DFT results

Q: What does DFT-r2SCAN give for the (100) surface of Sc3SiN [P4/mbm] (6.0 Å film)?
A: The specific surface energy is 1.4 J/m2.